{"compound": "O guest atom in an interstitial hole of the asymmetric 64° (8 -9 1 12)/(3 2 -5 -18) grain boundary of A3 (hcp) Ru", "system": "MLIP stability rank 12/159 (rank 1 most stable), solute coverage 0.8 atoms/nm²", "method": "DFT (r2SCAN)", "remark": "the solute changed the boundary's structure", "shortest O-Ru distance [Å]": 1.98, "Bader charge of the O solute [e]": -0.97, "Voronoi volume of the O solute [Å³]": 11.4}